compound; space group; case; theory; result
Cs2KRuH6; Fm-3m; -; LDA; calculated bandgap energy 0.00 eV
CsKCd2Cl4Br2; I4/mmm; -; HSE06; "aggregate shear-wave velocity VS 1.903 km/s; Debye characteristic temperature from elastic data 202.4 K"
NbRhAl2; P4/mmm; -; PET-OMAD-S (machine-learned potential); "Hill-averaged shear modulus GH 80.31 GPa; Hill-averaged Young's modulus 206.9 GPa; c11 273.4 GPa; c12 98.80 GPa; c13 129.6 GPa; c33 208.8 GPa"
full-Heusler NbFe2Al; Fm-3m; +1% biaxial strain in the (110) plane; OFR2; "ΔE vs. the undeformed cell 3.237 meV per atom; mean biaxial stress (tension positive) 4.521 GPa"